[DFT (PBEsol)] ordered Si0.5Sn0.5 (Cm, monoclinic), under 3 GPa: computed bandgap = 0.00 eV
[DFT (r2SCAN)] ordered GaP0.8As0.2 (R3m, rhombohedral): ΔH_f = -0.51 eV atom⁻¹